formula  space group  case  method  remark  result
cesium potassium oxide (CsKO)  C2/m  -  HISS+SOC  doubtful  hole mass (harmonic mean over directions) 5.863 m_e
WMo₃Se₅Te₃  Pm  substitutional Bi impurity at the Te site (site 2 of 3), substitution level 1/6  MACE-MPA-0 (machine-learned potential)  doubtful: it includes the strain energy of another functional's geometry  substitution energy 1.0 eV
ordered Hg₀.₄Zn₀.₆S  Imm2  -  LDA  -  electron effective mass 0.07 m_e
intermetallic MoPd₅Cu₂  Fmmm  -  r2SCAN+SOC  -  density of states within about 0.4 eV of the Fermi level 0.718 states/eV per atom
intermetallic Fe₄Co₆AlGa  C2/m  -  PBEsol  -  volume 11 Å³/atom
GeSi₂  P2/m  neutral vacant Ge site (site 2 of 2), 48-atom supercell, Ge-rich conditions  r2SCAN+rVV10  -  formation energy 3.9 eV
intermetallic MgPt₄Pd₄  I4/mmm  (100) surface, 8.3-Å-thick slab  r2SCAN  -  mean distance to the nearest neighbour 2.722 Å; distance between the film's outermost nuclei 6.976 Å; shortest distance between two atoms 2.695 Å
intermetallic HfV₈Mo₃  P3m1  neutral vacant vanadium site (site 1 of 4), supercell size: 36 atoms  PBEsol  -  density of states within about 0.4 eV of the Fermi level 0.957 states/eV per atom
BaSrPBr  R3m  (112̄0) surface, 9.0-Å-thick slab  MS0  -  electron affinity 1.6 eV
intermetallic Y₂ScIn₂  P4/mbm  -  r2SCAN+D3(BJ)  -  volume 27 Å³/atom
Sc4C3  I-43d  Nb substituting for Sc, 1 in 16  HSE06  doubtful: it includes the strain energy of another functional's geometry  substitution energy 1.5 eV
LaPbSbO₆  P312  neutral vacant O site, supercell size: 27 atoms  r2SCAN  -  mean outward shift of the defect site's first shell of neighbours 0.045 Å; largest shift of a host atom 0.494 Å
BaMnP₂S₈  P3̄  -  HSE06  -  hole mass (harmonic mean over directions) 1.010 m_e; largest spin moment on one atom 3.555 μB
cesium rubidium indium oxide (CsRbIn₂O₂)  Cm  -  r2SCAN  -  lattice constant a 14.13 Å; lattice constant b 3.592 Å; lattice constant c 6.562 Å
CaGeSeO₆  P312  (112̄0) surface, 4.9-Å-thick slab  r2SCAN  -  theoretical smallest direct gap 3.194 eV
Ti2Ni2Cu2InAl  P-4m2  neutral Cu-on-Ti antisite (14-fold site), 32-atom cell, from the pure elements  PET-OMat-S (machine-learned potential)  -  formation energy 1.3 eV